Calculated properties

According to MS0, K4AuH3 [Fmmm] (remark: doubtful: it includes the strain energy of another functional's geometry) has an E_form of -0.23 eV per atom.
According to PET-OMat-S (machine-learned potential), Li4Ba2SrCaP4 [C2/m] (+1.5% uniaxial strain along [100]) has a V/N of 23.3 Å^3/atom.